F at a subsurface interstitial site of the Si-terminated C49-TiSi2(021) surface, axes a < c < b, the most weakly bound atom of an adsorbed layer of 9.8 F atoms/nm² (8 per cell), with the others left on the surface, most stable site 2.37 to 4.73 Å deep; BEEF-vdW on rescaled rev-vdW-DF2 geometries (remark: the same calculation in rev-vdW-DF2 missed its lab check on pure metals; the real surface would probably be partly covered by its own adatoms); E − E(F on surface): 3.54 eV
solid Pb(C14H24P)2 (C14H24P has SMILES Cc1c(C(C)(C)C)[p-]c(C(C)(C)C)c1C), molecular crystal, space group P21/c, 4 formula units per primitive cell; rev-vdW-DF2; volumetric mass density: 1.518 g/cm^3; unique-axis lattice constant: 15.340 Å
amorphous Ga2O3, O atom (bonded to 3 Ga; 3.44 Å from the defect) at an O vacancy (charge +2; the missing O was bonded to 3 Ga; nearest metals Ga at 1.6 Å, Ga at 2.5 Å, Ga at 2.7 Å, Ga at 3.2 Å and Ga at 3.3 Å); r²SCAN (remark: not checked against measurements; a learned potential made the glass; without the cell's charged background, about 0.2 eV higher per unit of positive charge; with the core hole its sign may differ); initial-state O 1s binding energy relative to the average for oxygen in the defect-free film: 0.58 eV; initial-state oxygen 1s core-electron binding energy minus that of the same atom without the defect: 0.20 eV
non-crystalline Ga-Zn oxide of metal composition Ga:Zn = 1:2, O atom (bonded to 1 Ga and 2 Zn; 2.54 Å from the defect) at an O vacancy holding two H (charge 0; as two H on metals; the missing O was bonded to 1 Ga and 3 Zn; nearest metals Ga at 1.7 Å, Zn at 2.2 Å, Zn at 2.4 Å, Zn at 2.5 Å and Zn at 3.3 Å); r²SCAN (remark: not checked against measurements; a learned potential made the glass; includes a lasting rearrangement of the glass; with the core hole its sign may differ); initial-state O 1s binding energy relative to the average for oxygen in the defect-free film: -0.13 eV; initial-state oxygen 1s core-electron binding energy minus that of the same atom without the defect: -0.02 eV
non-crystalline In-Zn oxide of metal composition In:Zn = 1:5, Zn atom (bonded to 4 O; 3.83 Å from the defect) at interstitial H (charge -1; as a hydroxyl; nearest metals Zn at 2.3 Å, Zn at 2.3 Å, Zn at 2.6 Å, In at 2.6 Å and In at 2.6 Å); HSE06 on r²SCAN geometries (remark: such values missed their lab check; a learned potential made the glass; metals trap two of the electrons, and in HSE06 such forms are almost never as stable as charge +1); electric quadrupole interaction constant C_Q(⁶⁷Zn): -14.9 MHz
cluster of 5 Zn atoms on Mo(110) precovered with 0.5 ML of O at threefold sites in a (2×1) pattern, lowest form found, unreacted with the surface; GGA-PBEsol (remark: the same calculation in r2SCAN+rVV10 missed its lab check; a larger cell may hold a lower, longer shape; rests on an intact structure that is metastable against reacting with the surface; the flat form isn't level); energy to remove one atom from the cluster as an isolated adatom: 0.44 eV
V_O near the a-Al2O3/β-Ga2O3(-201) interface, 0.7 Å into the amorphous Al2O3 from interface 2; r²SCAN (remark: one site in one model; shallow levels aren't counted; a lower structure may be missing); lowest-formation-energy charge state, EF at VBM of β-Ga2O3: 2 e; stable charge state q for EF at conduction-band minimum of β-Ga2O3: 0.00 e
decomposition of AlI3* to AlI2* + I* on the Al/Ir termination of IrAl(110) in the presence of preadsorbed aluminum (3.9 atoms/nm²), 1.02 nm² cell; r²SCAN+rVV10//rev-vdW-DF2 (remark: the same calculation in rev-vdW-DF2 missed its lab check on clean surfaces' barriers); transition-state level on the energy profile, with the gas-phase reactant as zero: -2.68 eV; change in apparent activation energy relative to the clean surface, both measured from the gas phase: 0.91 eV
Ge-I, gallium-vacancy complex (Va_{Ge}–Ga_{Ge}), at the measured lattice, charge 0, spin 1/2, about Cs symmetry, nucleus: Ge with 4 Ge at 2.45 to 2.46 Å, 4.15 Å from the atom with the most spin, mean of 2 alike; PBEsol on HSE06 geometries (remark: sensitive to the k-mesh); net spin within the atom's Voronoi cell: 0.024 electrons
Ti adatom on Fe(100); transition-state theory on r²SCAN+rVV10 with RPBE's prefactor (remark: this method missed its lab check on barriers; functionals disagree on its spin); adatom hop rate per path along the easy diffusion direction at 25 °C: 28000 s⁻¹; adatom hop rate per path along the easy diffusion direction at 100 °C: 1.3e+06 s⁻¹; adatom hop rate per path along the easy diffusion direction at 250 °C: 1e+08 s⁻¹; adatom hop rate per path along the easy diffusion direction at 400 °C: 1.1e+09 s⁻¹
non-crystalline In-Zn oxide of metal composition In:Zn = 2:1, In atom (with a share of the trapped electrons; neighbours O at 2.15, 2.25, 2.31 and 2.31 Å; nearest metal In at 2.77 Å; 2.65 Å from the defect) at interstitial H (charge -1; as a hydroxyl; nearest metals In at 2.5 Å, Zn at 2.5 Å, In at 2.6 Å, In at 2.7 Å and In at 3.0 Å); r²SCAN ΔSCF (remark: not checked against measurements; a learned potential made the glass; it may ionize in a larger cell; metals trap two of the electrons, and in HSE06 such forms are almost never as stable as charge +1; without the cell's charged background, about 0.2 eV higher per unit of positive charge); ΔBE(In 3d) relative to the In mean in the defect-free film: -0.08 eV
InGaZnO4 in the amorphous state, reaction Zn-O + HCl → Zn-Cl + H-O of one molecule with one Zn-O bond, at one 2.05 Å bond picked for a low transition state, with the attacked Zn bonded to 4 O, and the leaving O to 2 Ga and 2 Zn at angles of 99°, 113° and 126° to the bond; r²SCAN+rVV10 (remark: a learned potential made the glass; other bonds change too; the molecule falls apart with no barrier); zero-point contribution to the energy of reaction (referenced to the isolated molecule and pristine glass): 0.16 eV
Zr (P63/mmc, #194), B bound to a monovacancy, B next to 6 Zr; r²SCAN+rVV10 on rescaled r²SCAN geometries (remark: not checked against measurements; a site further from the vacancy may bind it more); binding energy of interstitial boron to the vacancy excluding ZPE (positive for attraction): -0.04 eV; trapping energy of interstitial boron at the vacancy (positive if trapping is favourable, including r2SCAN zero-point energy): -0.04 eV
a free-standing (0001) film of 6 cation layers cut from wurtzite (P63mc) ZnO, 2×2 cell, with 3 × (NH2⁻ added on the positive face and H⁺ added on the negative face) per 36 Å² cell; r²SCAN+rVV10 (remark: not checked against measurements; the relaxation didn't fully converge); relaxation of the metal-layer spacing d_1,2 compared with the bulk crystal (first layer on the positive side of the polarization): 3.9 %; relaxation of the metal-layer spacing d_2,3 compared with the bulk crystal (first layer on the positive side of the polarization): 1.5 %; relaxation of the metal-layer spacing d_3,4 compared with the bulk crystal (first layer on the positive side of the polarization): 1.4 %; relaxation of the metal-layer spacing d_4,5 compared with the bulk crystal (first layer on the positive side of the polarization): 1.4 %; relaxation of the metal-layer spacing d_5,6 compared with the bulk crystal (first layer on the positive side of the polarization): 1.7 %
4H-SiC (P63mc) with Zn on 1.56% of the Si sites (7.6×10²⁰ cm⁻³), periodic array of neutral dopants, site beside 4 C (hexagonal), at the undoped r2SCAN lattice, site symmetry 3m, no spin-orbit coupling; r²SCAN (remark: not checked against measurements; another form is close in energy, and other methods may prefer it); doping-induced shift of the lowest level of the split conduction band edge (minority spin): 0.061 eV; spectral weight of the lowest component of the split conduction band minimum in the minority-spin channel: 88 %; change in energy with doping of the next-to-lowest level split from the bottom of the conduction band, for minority spin: 0.247 eV; CBM spectral weight in the second lowest of its split levels (minority spin): 10 %
heavily doped GaSb (F-43m) with 3.12% substitution of Sb by C ([C] = 5.5×10²⁰ cm⁻³), periodic array of neutral dopants, at the undoped r2SCAN+rVV10 lattice; r²SCAN; ⟨Δa/a⟩ expected on full cell relaxation: -0.809 %; Δa/a per unit doping concentration: -14.72 Å³
zircon (ZrSiO4), fluorine-aluminum pair (F_{O}–Al_{Si}), charge 0; r²SCAN; Bader charge on a single O atom at 2.0 Å from the defect centre: -1.44 e; O Bader charge averaged over 2 atoms located 2.2 Å from the center of the defect: -1.43 e; Bader charge on a single Zr atom at 2.7 Å from the defect centre: 2.75 e; O Bader charge averaged over 2 atoms located 3.0 Å from the center of the defect: -1.49 e; Bader charge on a single Zr atom at 3.0 Å from the defect centre: 2.75 e; O Bader charge averaged over 2 atoms located 3.1 Å from the center of the defect: -1.48 e
4H-SiC, gallium-chlorine pair (Ga_{Si}–Cl_{C}), 4H polytype, charge +1, spin 1/2, on the hexagonal site of C and the hexagonal site of Si, about Cs symmetry, nucleus: C with 4 Si at 1.83 to 1.91 Å, 1.83 Å from the atom with the most spin; r²SCAN on HSE06 geometries; net spin within the atom's Voronoi cell: 0.027 electrons
a shorted capacitor of wurtzite Al0.67Sc0.33N (0001) on Pt(111) and under W(110), 8 cation planes thick, ordered alloy with zigzag chains of the rarer cation, fcc Pt and bcc W strained to fit the film, abrupt single-domain model, at the bottom electrode; LDA on r²SCAN+rVV10 geometries (remark: the same calculation in r2SCAN+rVV10 missed its lab check; an electrode reconstructed; includes any change in the interface's bonding); Φn(P away from electrode) − Φn(P toward electrode): -0.38 eV
HfAl2O5 in the amorphous state, reaction Hf-O + NH3 → Hf-NH2 + H-O of one molecule with one Hf-O bond, at one 1.96 Å bond picked for a low product, with the attacked Hf bonded to 6 O, and the leaving O to 2 Hf at an angle of 139° to the bond; r²SCAN+rVV10 (remark: this method missed its lab check on reaction energies; a learned potential made the glass; other bonds change too; the search is unsure in glasses with a metal); Gibbs energy of reaction ΔrG (25 °C, all partial pressures 1 bar): 0.07 eV; Gibbs energy of reaction ΔrG (400 °C, all partial pressures 1 bar): 0.74 eV; Gibbs energy of reaction ΔrG (900 °C, all partial pressures 1 bar): 1.60 eV
α-cristobalite SiO2(101) with 4.9 NH2 per nm², band of the N-H stretch of weakly hydrogen-bonded NH2 bonded to Hf and Si (the higher in wavenumber of 2 such; one mode per cell) at the reacting site after the step N-H* + Hf(NEtMe)4 → N-Hf(NEtMe)3* + HNEtMe, 1.6 nm² cell; r²SCAN+rVV10 (remark: such values missed their lab check in r2SCAN+rVV10; one of several forms of this termination; the product may have lower forms; rough for a hydrogen-bonded group); anharmonic wavenumber ν̃_anh (Morse approximation): 3286 cm⁻¹
wurtzite InN, arsenic atom occupying a nitrogen lattice site (As_{N}), neutral, 1e20 defects/cm³; PBEsol (partly with r²SCAN force constants) + T-matrix and Boltzmann transport (remark: the same calculation in r2SCAN missed its lab check; the host's gap nearly or wholly closes in this functional); lattice thermal conductivity perpendicular to the c axis at 300 K: 51.8 W/(m·K); c-axis lattice thermal conductivity κL at 300 K: 56.0 W/(m·K)
bare cubic TaN(100), distorted, surface N atom (bonded to 4 Ta, and to Zr of the adsorbate; 0.2 Å above the adsorbate-free surface's top heavy atom) beside intact adsorbed Zr(NEtMe)4, coverage 0.65 per nm²; PBEsol ΔSCF on r²SCAN+rVV10 geometries (remark: its lab check passed, but had no case like this; the thin slab distorts; the surface is metastable, as it has a lower form; the slab is probably too thin, so it may be 0.4 eV off); N 1s binding energy (referenced to the Fermi level, calibrated to one measured line): 397.94 eV; N 1s core-level shift with respect to the substrate line: -0.70 eV
gas-phase protolysis Ru(CH3)Cp(CO)2 + CH3CH2OH → Ru(CH3CH2O)Cp(CO)2 + CH4; ωB97M-V//ωB97X-D3(BJ) (remark: this method missed its lab check on activation energies); enthalpy barrier at 298 K with respect to the free reactants on the singlet potential energy surface: 206.2 kJ mol⁻¹
the gas-phase ligand exchange IrF6 + GeH4 → IrHF5 + GeH3F; PW6B95-D3(BJ)//ωB97X-D3(BJ) (remark: not checked against measurements; strong spin-orbit coupling is left out); 298 K reaction enthalpy: -66.0 kJ mol⁻¹
dissociation of adsorbed CH4 into CH3* and H* on the Al/Rh-terminated (110) surface of RhAl at a CH3 precoverage of 7.9 nm⁻², 1.01 nm² cell; r²SCAN+rVV10//rev-vdW-DF2 (remark: the same calculation in rev-vdW-DF2 missed its lab check on clean surfaces' barriers); Ea from the adsorbed reactant: 1.76 eV; reverse Ea relative to isolated adsorbed products: 0.78 eV; transition-state level on the energy profile, with the gas-phase reactant as zero: 1.62 eV; change in apparent activation energy relative to the clean surface, both measured from the gas phase: 1.00 eV
the reaction SiHCH3* → CH3* + SiH* on Co/Si-terminated CoSi2(110); RPBE//rev-vdW-DF2 (remark: not checked against measurements); energy change of the surface reaction, each species adsorbed on its own: 0.02 eV
CHOH on Ru(0001) with 9.8 preadsorbed O atoms per nm², 1.02 nm² cell; optB88-vdW//rev-vdW-DF2 (remark: the same calculation in rev-vdW-DF2 missed its lab check on clean surfaces); formation energy relative to CH4(g), H2O(g) and H2(g): 1.30 eV
CuAu-ordered GaAlAs2 (P-4m2, #115), strontium atom occupying an aluminum lattice site (Sr_{Al}), an ordered alloy; r²SCAN with HSE06 band edges (remark: a further charge may be stable; this method missed its lab check); upper limit of the stable charge-state range: 0.00 e; lowest charge state that is stable: -1 e
zinc-blende GaP (F-43m), N on P's site next to a vacancy of P, charge 0, spin 1/2, about C1 symmetry, nucleus: Ga with 1 N at 2.06 Å and 2 P at 2.44 to 2.45 Å, with the most spin; DD-PBE0 on HSE06 geometries (remark: this charge is never the stable one; the isotropic part lacks core polarization); A_iso(⁶⁹Ga): 2188 MHz; axial hyperfine coupling constant b of ⁶⁹Ga (with A∥ = a + 2b): 62.3 MHz
non-crystalline In-Ga oxide of metal composition In:Ga = 1:2, O atom (bonded to 1 In and 2 Ga at 1.80 to 2.14 Å), defect-free, quenched sample 7; LAK on r²SCAN geometries (remark: such values missed their lab check; a learned potential made the glass); ¹⁷O QCC (C_Q): 4.03 MHz
wurtzite GaN (P63mc, #186), strontium atom occupying a gallium lattice site (Sr_{Ga}), charge 0, spin 1/2, about Cs symmetry, nucleus: Ga with 4 N at 1.92 to 1.98 Å, 1.98 Å from the atom with the most spin; PBEsol on HSE06 geometries (remark: the isotropic part lacks core polarization); A_iso(⁶⁹Ga): -52.6 MHz; axial hyperfine coupling constant b of ⁶⁹Ga (with A∥ = a + 2b): -2.21 MHz